First-principles data

borosilicate glass (BSG) with 4 B atoms per 15 Si atoms (Si$_{30}$B$_8$O$_{72}$ cell), reaction Si-O + HCl → Si-Cl + H-O of one molecule with one Si-O bond, lowest located in a site search for this bond type by r²SCAN on r²SCAN+rVV10 geometries (remark: barely checked against measurements; the glass is a bond-switching model; probably about 0.2 eV too low, to judge by coupled cluster on molecules) -> transition-state energy (relative to the free gas and the empty glass) 1.01 eV
ordered In$_{0.25}$Al$_{0.75}$As (space group P-43m, #215), W$_\text{In}$ defect, alloy with ordered site occupancies by r²SCAN with HSE06 band edges (remark: such peaks were too low in GaN) -> emission peak if radiative (hole capture at charge 0) 1.20 eV